Formula & Space group & Case & Functional & Average DOS within approximately ±0.4 eV of the Fermi level [states/eV per atom] & E(ε) − E(0) [meV/atom] & Mean in-plane stress σ$_{∥}$ (positive = tensile) [GPa] \\
\hline
HfW$_{3}$C$_{2}$ & P6$_{3}$/mmc, #194 & -2% equibiaxial strain in (0001) & vdW-DF-cx & 0.690 & 13.75 & -9.142 \\